Experimentally, SiO2 (phase not stated) has a band gap of 9.0 eV (300 K). When siliceous ferrierite (SiO2) (Immm, #71) is calculated with DD-RSH-CAM, the computed band gap is 11.7 eV.
When NaScS2 (R-3m, #166) is calculated with GW (G0W0 from r2SCAN), the computed band gap is 3.4 eV.
When In2TeO6 (P4_2/mnm, #136) is calculated with DFT-HSE06, the computed band gap is 2.6 eV.
We ran DFT-HSE06 on CuVMoO6 (C2, #5) and found that its computed band gap is 0.4 eV.
We ran DFT-HSE06 on InSnI3 (Pnma, #62) and found that its computed band gap is 1.5 eV.
When CaAlTiN3 (Cmcm) is calculated with DFT-HSE06, the computed band gap is 2.1 eV.
When NbZn2Al (P4/mmm, #123) is calculated with DFT-r2SCAN, the computed band gap is 0.0 eV.
We ran DFT-HSE06 on Mg2SbN3 (P4_2/mnm, #136) and found that its computed band gap is 2.7 eV.
When SrMg2Si2O7 (Cmcm, #63) is calculated with DFT-HSE06, the computed band gap is 6.0 eV.
We ran DFT-r2SCAN on Sc3In5O12 (R-3) and found that its computed band gap is 2.8 eV.
We ran DFT-HSE06 on LiGeAsO5 (P-1, #2) and found that its computed band gap is 5.2 eV.
When SrS2O6 (R-3m, #166) is calculated with G0W0 with spin-orbit coupling, the computed band gap is 8.1 eV.